Formula  Case  Functional  Remark  Result
perovskite LaScO3  (001) film at 0% biaxial strain, space group Pnma, pseudocubic axes a ≤ b, single domain at 0 K and fixed strain  r2SCAN+rVV10 with PBEsol's Born charges and ε∞  not checked against measurements  out-of-plane dielectric constant between fields of ±1 MV/cm 29.5; induced polarization along the film normal at E = 1 MV/cm 2.53 μC cm⁻²; dielectric energy storage density under a field of 1 MV/cm perpendicular to the film 1.25 J/cm³
(Mg, W) co-doped anatase TiO2 (1 Mg_Ti + 1 W_Ti in 8 f.u.)  lowest-energy configuration found, relaxed to zero stress, space group P-42m, parent anatase axes with a ≤ b, single domain at 0 K and constant strain  r2SCAN+rVV10 with PBEsol's Born charges and ε∞  this method missed its lab check  b-axis large-signal dielectric constant κ for a ±1 MV/cm field swing 47.1; b-axis polarisation at 1 MV/cm relative to zero field 4.08 μC cm⁻²; stored energy density at 1 MV/cm along the b axis 2.02 J/cm³
TiO2 (rutile, 16 f.u.) with Ga-for-Ti substitution (×3) and interstitial Ga (×1)  lowest in energy of the configurations sampled, zero-stress P1 structure, undistorted rutile axes a ≤ b, monodomain at 0 K with strain held fixed  DFT-LDA  the same calculation in r2SCAN+rVV10 missed its lab check; the rutile cell can't hold a distortion that may lower it; undoped rutile TiO2 comes out much too soft  relative permittivity εr in the c direction from the D–E chord between ±1 MV/cm 52.2; ΔPc at 1 MV/cm (E ∥ c, stiffer sense) 4.49 μC cm⁻²; stored energy density at 1 MV/cm along c (stiffer field polarity) 2.24 J/cm³; electric polarisation induced by a 1 MV/cm field in the more polarisable sense of the c axis 4.58 μC cm⁻²; U_stored (E = 1 MV/cm, E ∥ c, softer polarity) 2.30 J/cm³
perovskite SrTiO3 with 1 Sr vacancy and 1 O vacancy in 8 formula units  lowest arrangement found, stress-free, space group Cm, pseudocubic axes a ≤ b ≤ c, single domain at 0 K and fixed strain  r2SCAN+rVV10 with PBEsol's Born charges and ε∞  this method missed its lab check; functionals disagree on whether it's polar; seems to include a switch that may be irreversible; the cell is polar, so this may be a frozen ferroelectric's response; omits the quantum motion that keeps real SrTiO3 non-polar  relative permittivity εr in the c direction from the D–E chord between ±1 MV/cm 165; ΔPc at 1 MV/cm (E ∥ c, stiffer sense) 8.17 μC cm⁻²; stored energy density at 1 MV/cm along c (stiffer field polarity) 3.34 J/cm³; electric polarisation induced by a 1 MV/cm field in the more polarisable sense of the c axis 20.90 μC cm⁻²; U_stored (E = 1 MV/cm, E ∥ c, softer polarity) 3.49 J/cm³
Te-alloyed anatase TiO2 with 4 Te on the Ti sublattice per 8 formula units  stress-free P1 structure, one SQS configuration, indexed on the ideal anatase cell with a ≤ b, 0 K single-domain value at constant strain  r2SCAN+rVV10 with PBEsol's Born charges and ε∞  this method missed its lab check; the anatase cell is partly reconstructed; functionals give different forms of the anatase cell; the cell is polar, so this may be a frozen ferroelectric's response  relative permittivity εr in the c direction from the D–E chord between ±1 MV/cm 36.4; ΔPc at 1 MV/cm (E ∥ c, stiffer sense) 2.94 μC cm⁻²; stored energy density at 1 MV/cm along c (stiffer field polarity) 1.44 J/cm³; electric polarisation induced by a 1 MV/cm field in the more polarisable sense of the c axis 3.33 μC cm⁻²; U_stored (E = 1 MV/cm, E ∥ c, softer polarity) 1.72 J/cm³
periodic anatase TiO2/HfO2 (001) heterostructure  3 and 1 cation planes in turn, stress-free, space group C2, the ideal anatase cell's axes a ≤ b, single domain at 0 K and fixed strain  DFT (PBEsol)  the same calculation in r2SCAN+rVV10 missed its lab check; functionals disagree on whether it's polar; the cell is polar, so this may be a frozen ferroelectric's response  out-of-plane dielectric constant between fields of ±1 MV/cm 23.7; ΔP⊥ at an out-of-plane field of 1 MV/cm 2.01 μC cm⁻²; stored energy density at an out-of-plane field of 1 MV/cm 1.01 J/cm³
Ruddlesden-Popper Sr5Ti4O13  (001) film at +1% biaxial strain, space group Cmc21, the ideal Ruddlesden-Popper cell's axes a ≤ b, single domain at 0 K and fixed strain  r2SCAN+rVV10 with PBEsol's Born charges and ε∞  this method missed its lab check; functionals disagree on how polar it is; the cell is polar, so this may be a frozen ferroelectric's response; its symmetry isn't settled  out-of-plane dielectric constant between fields of ±1 MV/cm 41.0; induced polarization along the film normal at E = 1 MV/cm 3.54 μC cm⁻²; dielectric energy storage density under a field of 1 MV/cm perpendicular to the film 1.76 J/cm³
rutile TiO2 with 3 Hf for Ti in 8 formula units  one quasi-random cell, stress-free, space group Imm2, the ideal rutile cell's axes a ≤ b, single domain at 0 K and fixed strain  DFT-LDA  the same calculation in r2SCAN+rVV10 missed its lab check; the cell is polar, so this may be a frozen ferroelectric's response; undoped rutile TiO2 comes out much too soft  relative permittivity εr in the c direction from the D–E chord between ±1 MV/cm 77.1; induced polarization along c at 1 MV/cm 6.74 μC cm⁻²; charged energy density for a c-axis field of 1 MV/cm 3.37 J/cm³